tantalum monoboride(1 1 0) slab (Fm-3m), t_film = 11.4 Å by PBE+SOC → mean density of states in a window of roughly ±0.2 eV centred on E_F 0.523 states/eV per atom
W2Mo3(1 0 0) slab (C2/m), t_film = 12.8 Å by PBEsol → mean density of states in a window of roughly ±0.2 eV centred on E_F 0.738 states/eV per atom